Simulation summary

KHgMn2Cl8 [No. 2] by r2SCAN+U+rVV10 => Fermi-level density of states g(E_F) in the presence of SOC 0.25 per eV per atom